Simulation summary

crystal  symmetry  system  functional  remark  result
Mo6NiRu  Pm-3  uniaxially strained by -3% along [001]  GGA-PBEsol  -  density of states within about 0.2 eV of the Fermi level 1.251 states/eV per atom; energy relative to the unstrained cell 18.81 meV/atom; uniaxial stress, positive in tension -14.01 GPa
Ni3Pd  Pmmm  -  DFT-LDA  -  density of states within about 0.2 eV of the Fermi level 1.766 states/eV per atom; mean Fermi velocity 2.088 10⁵ m/s; spin polarisation near the Fermi level -80.77 %; largest spin moment on one atom 0.758 μB
Co4HfSi4Zr  Cmmm  applied [010]–[100] shear of +3.6%  PW91  -  density of states within about 0.2 eV of the Fermi level 0.498 states/eV per atom
Zn3As2  Pn-3m  -  GGA-PBEsol  doubtful  density of states within about 0.2 eV of the Fermi level 0.169 states/eV per atom